r2SCAN+rVV10 gives a gain peak (mostly the umbrella of CH3 bonded to C; the lower in wavenumber of 2 such) in the infrared difference spectrum (after less before, reacting groups only, field normal to the surface, 20 cm-1 line width) of the step O-HfCl3* + tBuOH → O-HfCl2(OtBu)* + HCl (earlier: HfCl4 binds at O-H and loses Cl as HCl) on hydroxylated (101) face of α-cristobalite SiO2 with 4.9 OH nm⁻² present as single silanols (1.6 nm² supercell) (remark: not checked against measurements; the product may have lower forms) a gain in integrated IR intensity per cell, taken as that of one line of matching height of 11 km/mol.

PBEsol predicts that the band of the symmetric Al-O stretch of OH bonded to two Al (one mode per cell) at the reacting site after the step O-H* + (O)2HfCl2* → (O)3HfCl* + HCl (earlier: HfCl4 binds at O-H and loses Cl as HCl, then the grafted group loses Cl as HCl to another O-H) on hydroxylated (0001) surface of α-Al2O3 at a bridging OH coverage of 15.3 nm⁻² (1.4 nm² supercell) (remark: the product may have lower forms) has an average bond length for the stretching mode of 1.827 Å.

r2SCAN + T-matrix gives C substituting for O in rutile tin(IV) oxide (P42/mnm, #136) (q = +4, off-site relaxation to a geometry resembling C_i + neighboring vacancy) (remark: not checked against measurements; the defect's scattering is probably a little low; a charged defect's resonance can depend on the cell's size) a frequency of the lowest phonon-scattering resonance, sharp or broad, determined from scattering phase shifts of 2.0 THz.

r2SCAN predicts that Al_i migration in hexagonal germanium(IV) oxide (path: the lowest for long-range travel along one line, charge +3) (remark: a rival form or path lies close; not checked against measurements) has a ΔVm (> 0 if the migration barrier rises under compression) of -2.3 Å^3, a strain derivative of the migration barrier for biaxial strain in the (001) plane (tensile positive) of -2 meV/%, a lowest (signed) strain coefficient of the migration energy among orientations, under uniaxial tension along [100] of -17 meV/% and an upper limit over orientations of the slope of hopping barrier versus tensile strain, uniaxial loading along [100] of 14 meV/%.